DFT results

Q: What does B2GP-PLYP-D3(BJ)//ωB97X-D3(BJ) give for the electron-attachment-induced fragmentation of vapor-phase C2HCl3 into CCl2CCl⁻ and neutral H (parent molecule: trichloroethylene) (remark: not checked against measurements)?
A: The thermochemical threshold energy at 0 K is 2.10 eV.

Task: estimate the r²SCAN result for Sn on La's site in rhombohedral LaAlO3 (space group R-3c).
Answer: distance from the Sn atom to its nearest neighbour, O (charge +1) 2.15 Å, displacement of the Sn atom from the lattice site (charge +1) 0.53 Å, distance from the Sn atom to its nearest neighbour, O (charge -1) 2.57 Å and displacement of the Sn atom from the lattice site (charge -1) 0.03 Å

Q: What does scalar-relativistic LDA give for an isolated pair of neutral V and Tc atoms (lowest electronic state found, classical scattering by the repulsive part of the potential, by centre-of-mass energy) (remark: not checked against measurements)?
A: The momentum-transfer cross section (at 100 eV) is 3.43 Å², the momentum-transfer cross section (at 300 eV) is 2.30 Å², the momentum-transfer cross section (at 1000 eV) is 1.33 Å² and the momentum-transfer cross section (at 3000 eV) is 0.686 Å².

Q: What does r²SCAN give for N at the coincidence interface of Ru(0001) with N-terminated wurtzite AlN(000-1) (A = 0.76 nm² per solute, coincidence lattice of 4:3 surface meshes, azimuthal rotation 30°, AlN strained by 0.5% and 0.5%) (remark: not checked against measurements; an idealized interface, with no sites tried inside the AlN)?
A: The segregation energy from an interstitial site in bulk Ru (negative if bound) (most stable site) is -0.63 eV.

Q: What does r²SCAN give for YPdGa (space group Pnma) (r2SCAN structure, axes b < a < c)?
A: The ballistic conductance per area (across the (001) plane) is 0.359 ×10¹⁵ S/m², the ballistic conductance per area (across the (100) plane) is 0.507 ×10¹⁵ S/m², the ballistic conductance per area (across the (010) plane) is 0.510 ×10¹⁵ S/m², the ballistic conductance per area (across the (110) plane) is 0.529 ×10¹⁵ S/m², the ballistic conductance per area (across the (101) plane) is 0.463 ×10¹⁵ S/m² and the ballistic conductance per area (across the (011) plane) is 0.478 ×10¹⁵ S/m².

Task: estimate the HSE06 on r²SCAN geometries result for a Ga atom (neighbours O at 1.83, 1.96, 1.98 and 2.05 Å; H at 1.67 Å; nearest metal Zn at 2.99 Å; 1.67 Å from the defect) at an O vacancy holding one H (charge -1; as H on metal; the missing O was bonded to 3 Ga; nearest metals Ga at 1.8 Å, Ga at 2.0 Å, Ga at 2.3 Å, In at 2.8 Å and Ga at 2.9 Å) in amorphous 1:4:1 indium-gallium-zinc oxide (remark: such values missed their lab check; a learned potential made the glass; metals trap two of the electrons, and in HSE06 such forms are almost never as stable as charge +1; includes a lasting rearrangement of the glass).
Answer: quadrupole coupling C_Q of ⁷¹Ga -13.2 MHz and field-gradient asymmetry η 0.26

Task: estimate the HSE06-D3//r²SCAN+rVV10 result for SF6/β-Si3N4(0001) with 6.0 NH2 and 6.0 NH per nm² (molecular adsorbate, areal density 0.67 nm⁻²) (remark: not checked against measurements).
Answer: adsorption energy (negative if bound) -0.23 eV

Q: What does ωB97M-V//ωB97X-D3(BJ) give for gaseous PH(NMe2) (name: (dimethylamido)hydridophosphorus)?
A: The P 3p share of the orbital emptied by vertical ionization is 69 %, the N 2p share of the orbital emptied by vertical ionization is 24 %, the H 1s share of the orbital emptied by vertical ionization is 4 % and the root-mean-square radius of the orbital emptied by vertical ionization is 1.7 Å.

Task: estimate the transition-state theory on r²SCAN+rVV10 result for (dimethylamino)dimethyl(3,3,3-trifluoropropyl)silane adsorbed on bare Mo(110) (1.12 nm² cell).
Answer: Arrhenius activation energy of molecular desorption (250 °C) 1.45 eV, log10 of the prefactor of molecular desorption in s⁻¹ (250 °C) 19.9, log10 of the rate constant of molecular desorption in s⁻¹ (150 °C) 2.5, log10 of the rate constant of molecular desorption in s⁻¹ (250 °C) 5.9, log10 of the rate constant of molecular desorption in s⁻¹ (350 °C) 8.1 and log10 of the rate constant of molecular desorption in s⁻¹ (450 °C) 9.7

Task: estimate the PBE0-D3(BJ) on r²SCAN+rVV10 geometries result for the reaction Si-O + HF → Si-F + H-O of one molecule with one Si-O bond in low-density amorphous form of SiO2 (breaking one 1.62 Å bond, chosen for its low saddle-point energy, between an attacked Si with 4 O ligands and a leaving O linking 2 Si at an angle of 129°) (remark: not checked against measurements; the glass is a bond-switching model).
Answer: energy of the molecule beside the bond before it reacts (relative to the free gas and the empty glass) -0.32 eV

Task: estimate the harmonic transition-state theory on r²SCAN+rVV10//rev-vdW-DF2 result for dissociation of adsorbed C2H6 into 2 adsorbed CH3 on Rh(211) (remark: the same calculation in rev-vdW-DF2 missed its lab check on barriers; the slab's lower magnetic state isn't used).
Answer: log10 of the forward rate constant in s⁻¹ (200 °C) -2.8, log10 of the forward rate constant in s⁻¹ (300 °C) -0.2, log10 of the forward rate constant in s⁻¹ (400 °C) 1.7, log10 of the backward rate constant in s⁻¹ (300 °C, per site at unit coverages) -3.9 and log10 of the reaction probability per collision from the gas (300 °C) -9.9

Task: estimate the ωB97M-V/SMD//B3LYP-D4 with no outer waters result for [Ag(NH3)3]⁺ dissolved in water (distorted T-shaped, singlet).
Answer: lowest Wiberg bond order from Ag to ammonia 0.10 and highest Wiberg bond order from Ag to ammonia 0.24

Task: estimate the DFT-LDA result for polar o-ZrO2 with 18.8% of the cations replaced by Gd and 4.69% of the O sites left vacant as compensation (0 GPa, Zr26Gd6O61 quasirandom supercell, single configuration, single domain, 1-axis on the long axis, 3-axis on the polarization vector as defined from cubic fluorite) (remark: not checked against measurements; the polar phase is strongly distorted; a more distorted form of the stress-free polar phase is lower; linear only in small strains).
Answer: piezoelectric constant d31 12.4 pm/V, piezoelectric constant d32 -2.5 pm/V, piezoelectric constant d15 5.8 pm/V and piezoelectric constant d24 15.7 pm/V

Task: estimate the PBE0-D3(BJ)/SMD//B3LYP-D4 result for the aqueous oxidation of the Si-Ge bond of SiH(SiH3)2-GeH3 (a cluster model of SiGe) by H2O2 (3 further explicit waters, etchant at 1 mol/L, multistep oxidation) (remark: this method missed its lab check; ωB97M-V's barriers for Ge and SiGe are far above those from measured etch rates).
Answer: Gibbs energy barrier at 25 °C (largest rise from the reactants or any minimum reached first) 122.9 kJ/mol and log10 of the Eyring rate per bond in s⁻¹ (25 °C, 1 mol/L of etchant) -8.7

Task: estimate the PBE0-D3(BJ)//ωB97X-D3(BJ) result for gaseous MoCl3(OEt) (name: trichloro(ethoxo)molybdenum) (remark: the singlet is spin-contaminated, so the true gap is probably about twice this).
Answer: electronic energy of the singlet relative to the triplet 0.35 eV

Q: What does r²SCAN+rVV10 give for the reaction Si-O + H2O → Si-OH + H-O of one molecule with one Si-O bond in amorphous Al2SiO5 (at one 1.57 Å bond picked for a low transition state, with the attacked Si bonded to 4 O, and the leaving O to 1 Si and 1 Al at an angle of 147° to the bond, before the molecule comes) (remark: a learned potential made the glass)?
A: The Bader charge of the attacked Si is 3.24 e and the Bader charge of the leaving O is -1.62 e.

Task: estimate the r²SCAN result for interstitial Pd in monoclinic ZrO2 (space group P21/c).
Answer: distance from the Pd atom to its nearest neighbour, O (charge +4) 1.97 Å, distance from the Pd atom to its nearest neighbour, O (charge +3) 1.98 Å and distance from the Pd atom to its nearest neighbour, O (charge 0) 2.06 Å

Task: estimate the r²SCAN+rVV10//rev-vdW-DF2 result for the bond scission of adsorbed Ru(C2H4)Cl(CO)3 that gives RuCl(CO)3* and C2H4* on the Al-terminated (100) surface of RuAl (remark: this method puts whole depositions too far uphill).
Answer: reaction energy (each species adsorbed separately) -0.63 eV

Task: estimate the r²SCAN result for an H atom (of a hydroxyl; nearest O at 0.977 and 1.93 Å; its O has Zn at 2.00 Å (which has 4 O), Ga at 2.17 Å (5 O), In at 2.17 Å (5 O)) at interstitial H (charge -1; as a hydroxyl; nearest metals Zn at 2.3 Å, In at 2.6 Å, In at 2.7 Å, In at 2.8 Å and Ga at 2.9 Å) in amorphous InGaZnO4 of low density (4.75 g/cm³) (remark: such values missed their lab check, which had only other elements; a learned potential made the glass; metals trap two of the electrons, and in HSE06 such forms are almost never as stable as charge +1; includes a lasting rearrangement of the glass).
Answer: quadrupole coupling C_Q of ²H 0.254 MHz and field-gradient asymmetry η 0.04

Task: estimate the r²SCAN result for F on O's site next to a vacancy of O in monoclinic HfO2 (space group P21/c) (on the O site with 3 Hf neighbours at a mean 2.08 Å and the O site with 3 Hf neighbours at a mean 2.08 Å, net spin 0 μB at charge +3 and 1 μB at charge +2) (remark: the pair isn't bound at some charges; such energies were too low in their lab check).
Answer: vertical emission energy if radiative (electron capture at charge +3) 0.66 eV and vertical photoionization energy (electron release from charge +2) 3.12 eV

Task: estimate the r²SCAN on r²SCAN+rVV10 geometries result for one Xe atom in OH-containing amorphous SiO2 (OH/Si molar ratio 1/6, cell composition Si36O75H6) (at the bottleneck of one cell, in a ring of 10 Si and 10 O atoms, centered 1.85 Å from the nearest atom of the unperturbed glass, shortest contact Xe–H 2.86 Å) (remark: not checked against measurements; the glass is a bond-switching model).
Answer: barrier to permeation (highest point of the easiest path through the glass, relative to the free gas) 2.96 eV and barrier to diffusion (highest point of the easiest path through the glass, relative to the lowest site) 2.69 eV

Task: estimate the LAK on r²SCAN geometries result for an O atom (bonded to 2 Ga and 1 Zn; 3.71 Å from the defect) at interstitial H (charge -1; as a hydroxyl; nearest metals Ga at 2.4 Å, Zn at 2.6 Å, In at 3.0 Å, Ga at 3.1 Å and Zn at 3.3 Å) in amorphous 1:3:2 indium-gallium-zinc oxide (remark: such values missed their lab check; a learned potential made the glass; metals trap two of the electrons, and in HSE06 such forms are almost never as stable as charge +1; includes a lasting rearrangement of the glass).
Answer: quadrupole coupling C_Q of ¹⁷O 4.15 MHz

Task: estimate the rev-vdW-DF2//r²SCAN+rVV10 result for chlorine-exchanged hydroxylated α-Al2O3(0001) (15.3 bridging OH nm⁻², 10.2 nm⁻² of them replaced by Cl) (1.37 nm² supercell) (remark: a rebuilt layer, which a real surface needn't reach).
Answer: shift of the vacuum level from the unmodified surface (against the potential deep in the slab) 2.99 eV

Task: estimate the rev-vdW-DF2//r²SCAN+rVV10 result for the reaction P(SiH3)3(g) + Cl* → P(SiH3)2* + SiH3Cl(g) (exchange with a surface group; the two bonds swap partners) at a surface Ge atom on Ge(110) surface with Cl termination (1.36 nm² supercell) (remark: not checked against measurements; includes the strain of a crowded layer).
Answer: adsorption energy before reaction (negative if bound) -0.47 eV, reaction energy (from the separated reactants to the separated products) -0.28 eV and reaction energy (from the separated reactants to the adsorbed products, before desorption) 1.48 eV